Compound  Case  Method  Remark  Result
SiCl2CH3/Co(0001)  -  RPBE//rev-vdW-DF2  the same calculation in rev-vdW-DF2 missed its lab check  formation energy (against CH4(g), SiH4(g), HCl(g) and H2(g)) -1.44 eV
F_i defect in amorphous In-Ga-Zn oxide, cation ratio In:Ga:Zn = 1:3:6  averaged over sites, Fermi level at EC, chemical potential from ½F2  HSE06 hybrid DFT  a learned potential made the glass; not checked against measurements  formation energy (charge -1) -3.43 eV
CH3CHCH adsorbed on the (10-12) facet of TaSi2 with Si as the terminating layer  -  optB88-vdW//rev-vdW-DF2  the same calculation in rev-vdW-DF2 missed its lab check  formation energy (against CH4(g) and H2(g)) 2.00 eV
O_i defect in amorphous In-Ga-Zn oxide, cation ratio In:Ga:Zn = 2:1:1  EF = Ec, μ = ½E(O2), O_a–O_b peroxo species when q = 0, r(O_a–Ga) = 2.01 Å, r(O_a–In) = 2.18 Å, r(O_b–In) = 2.20, 2.21, 2.60 Å  HSE06 hybrid DFT  a learned potential made the glass; not checked against measurements, and a related check on crystals missed; one site in one model  formation energy (charge 0) 0.96 eV; formation energy (charge -2) -0.27 eV
one added water molecule (whole or as two hydroxyls) in amorphous In-Ga oxide (In:Ga = 1:2)  at a site beside a void where it rests at charge 0 as two hydroxyls, with O bonded to In at 2.12 Å, In at 2.17 Å, and O bonded to Ga at 1.93 Å, In at 2.19 Å, Fermi level at the conduction band minimum, against water vapour  HSE06 hybrid DFT  a learned potential made the glass; not checked against measurements, and a related check on crystals missed; without dispersion; one site in one model  formation energy (charge 0) -0.68 eV
nitrogen-on-oxygen substitutional defect in amorphous indium-gallium-zinc oxide (In:Ga:Zn molar ratio of 2:3:1)  at an O site with original bond lengths of 1.81 and 1.87 Å (Ga–O) and 2.25 Å (In–O), EF at the CBM, relative to ½N2 and ½O2  HSE06 (relaxed in HSE06)  a learned potential made the glass; not checked against measurements, and a related check on crystals missed; one site in one model  formation energy (charge +1) 5.67 eV; formation energy (charge 0) 4.71 eV; formation energy (charge -1) 3.28 eV
CF3C(O)2CHC(CF3)O/Cu(111)  -  RPBE//rev-vdW-DF2  the same calculation in rev-vdW-DF2 missed its lab check  formation energy (against H2O(g), CH4(g), HF(g) and H2(g)) 13.57 eV
an O vacancy near the interface of Al2O3 on GaN(0001)  4.8 Å into the amorphous Al2O3 from interface 1, the Ga face, (0001), of GaN against Al2O3, at a site bonded to 3 Al, Fermi level at the VBM of GaN, against O2 molecules  HISS  one site in one model; not checked against measurements  formation energy (charge 0) 6.68 eV